First-principles data

interstitial C at the coincidence interface of Al3Sc(111) with N-terminated TiN(111), one solute atom per 0.87 nm², matched at 1:4 surface cells, rotated by 0°, TiN strained by -3.4% and -3.4%
functional: GGA-PBEsol
remark: the same calculation in r2SCAN missed its lab check; an idealized interface, with no sites tried inside the TiN; the conductor would break within itself first
change in Griffith work of interfacial separation per solute atom (Rice-Wang, negative if embrittling), solute on the TiN fracture surface: -1.69 eV

disilicon dinitride oxide (space group Cmc21, No. 36), Mn_Si defect, net spin 3 μB at charge 0 and 4 μB at charge -1
functional: HSE
remark: such energies were too low in their lab check
vertical emission energy for radiative capture of an electron by the defect in charge state 0: 3.48 eV
vertical photoionization energy for electron emission from charge state -1: 5.41 eV
vertical emission energy for radiative hole capture at charge state -1: 1.19 eV
vertical photoionisation energy for hole release from charge state 0: 3.12 eV

4H-SiC (space group P63mc), Be on Si's site next to Ge on Si's site, 4H polytype, charge -1, spin 1/2, on the hexagonal site of Si and the hexagonal site of Si, about C1 symmetry, nucleus: Be with 3 C at 1.83 to 1.84 Å, part of the defect, 2.23 Å from the atom with the most spin
functional: HSE
p-orbital spin population in the atom's PAW sphere: 0.021 electrons

intact H2 molecule in the interstitial space of amorphous In–Ga–Zn oxide (In/Ga/Zn = 3/2/1), mean over sites beside voids
functional: HSE06 (relaxed in HSE06)
remark: a learned potential made the glass; not checked against measurements
lowest barrier for an elementary H2 migration step at charge 0: 0.91 eV